First-principles data

According to DFT-r2SCAN, Ge_2Si≡Ge• near SiO₂ on relaxed Si₀.₂₅Ge₀.₇₅(001) (0.5 Å into the Si0.25Ge0.75 from interface 2, total charge 0, reaction: Ge• + HCl → Ge-Cl + H) (remark: one path at one site in one model; a route with other bond changes is lower; not checked against measurements) has an energy of the transition state relative to the neutral dangling bond alone and HCl in the gas of 1.13 eV.